Relaxed structures from a DFT study of a free-standing (001) film of 6 cation layers cut from polar orthorhombic (Pca21) HfO2; polar axis c, 1×2 cell, with 2 × (OH⁻ added on the positive face and H⁺ added on the negative face), doped with 2 Dy for Hf and 1 O vacancy per 52 Å² cell

They can include metastable forms, forms that only their symmetry keeps from distorting, and reference structures, such as a clean host or a free molecule. Many lattices were held, and may come from another functional. Learned potentials proposed many of the starting structures, and made any amorphous part.

A film (2 Dy, 4 H, 22 Hf and 49 O atoms), relaxed in r2SCAN+rVV10:
77
Lattice="5.0147 0 0 0 10.4495 0 0 0 30.5" pbc="T T F"
H 1.497 1.931 7.003
O 2.119 1.296 7.389
O 2.67 4.151 7.444
H 3.432 4.77 7.396
O 4.629 5.983 8.071
O 0.568 8.605 8.142
O 0.263 3.218 8.286
O 4.34 0.609 8.683
Hf 3.496 2.456 8.688
Hf 1.162 4.906 8.741
Hf 1.153 10.411 8.772
Hf 4.017 7.689 8.885
O 2.339 6.507 9.726
O 2.743 9.157 9.74
O 2.145 1.343 9.987
O 2.661 3.873 9.979
O 0.393 4.635 10.669
O 4.675 7.199 10.668
O 0.449 9.802 10.713
O 4.481 2.113 10.796
Hf 3.678 0.262 11.096
Hf 1.483 8.056 11.136
Hf 3.602 5.362 11.196
Hf 1.29 2.796 11.284
O 2.804 9.2 12.347
O 2.317 6.596 12.373
O 2.285 1.345 12.452
O 2.712 3.992 12.474
O 4.628 0.65 13.081
O 4.615 5.863 13.082
O 0.48 8.461 13.064
O 0.422 3.279 13.183
Hf 3.676 2.412 13.697
Hf 1.352 5.075 13.734
Hf 3.734 7.675 13.667
Hf 1.356 10.262 13.659
O 2.299 1.24 14.94
O 2.337 6.492 14.925
O 2.753 9.084 14.917
O 2.757 3.861 14.965
O 4.68 7.165 15.533
O 0.4 9.781 15.546
O 4.632 1.956 15.586
O 0.455 4.587 15.633
Hf 3.666 0.164 16.203
Hf 1.364 2.765 16.202
Hf 3.718 5.416 16.182
Hf 1.379 8.04 16.189
O 2.295 1.371 17.429
O 2.358 6.599 17.431
O 2.782 3.984 17.452
O 2.703 9.209 17.472
O 4.638 0.688 18.034
O 4.669 5.875 18.114
O 0.358 8.481 18.062
O 0.423 3.316 18.165
Hf 1.461 5.116 18.607
Hf 3.674 2.432 18.681
Hf 1.291 10.228 18.738
Hf 3.69 7.636 18.833
O 2.286 1.225 19.858
O 2.617 3.826 20.016
O 2.206 6.441 19.95
O 2.743 9.131 20.003
O 4.616 1.954 20.525
O 0.325 9.867 20.648
O 4.568 7.099 20.656
Hf 3.533 0.251 21.175
Hf 1.352 2.655 21.187
Dy 3.624 5.338 21.413
Dy 1.416 7.984 21.385
O 0.539 4.355 21.816
O 2.5 1.64 22.385
O 2.935 9.34 22.64
O 2.224 6.359 22.804
H 1.54 5.66 22.854
H 2.729 9.723 23.497
